## Rh₂MgSc₂ (P4/mbm)
DFT-r2SCAN results
unscreened Drude plasma frequency ħω_p: 3.85 eV
unscreened plasma energy (minimum over polarisation directions): 3.70 eV
lowest plasmon excitation energy: 11.64 eV
−ε1/ε2 at 633 nm: 0.00
percentage of solar radiation absorbed by an opaque slab: 40 %
visible light transmittance of a 10 nm film: 28 %